{"compound": "monoclinic AgCuSi2N2O2", "space_group": "Pm", "method": "PBEsol", "electron effective mass [electron masses]": 0.36}
{"compound": "hexagonal IrCaAs", "space_group": "P-6m2", "method": "RPA@r2SCAN", "formation energy [eV per atom]": -0.68}
{"compound": "tetragonal Rb2TeO2F4", "space_group": "I4/m", "system": "under uniaxial strain of -1.6% in the [001] direction", "method": "MS-PBEl", "volume [Å³ per atom]": 21.4}
{"compound": "MgZnSb2O7", "space_group": "C2", "method": "HSE06", "calculated band gap [eV]": 3.67}
{"compound": "monoclinic ZnCa3O4", "space_group": "Pm", "method": "LDA", "remark": "doubtful: it includes the strain energy of another functional's geometry", "formation energy [eV per atom]": -2.78}
{"compound": "tetragonal ZnCdHg2O4", "space_group": "I-42m", "method": "LDA", "remark": "doubtful: it includes the strain energy of another functional's geometry", "formation energy [eV per atom]": -0.92}
{"compound": "tetragonal SnHf3O8", "space_group": "I-42m", "system": "(001) biaxial strain, ε = +1.2%", "method": "HSE06", "calculated band gap [eV]": 5.37}
{"compound": "orthorhombic VTiGe", "space_group": "Ima2", "method": "rev-vdW-DF2", "density of states within about 0.2 eV of the Fermi level [states/eV per atom]": 0.820}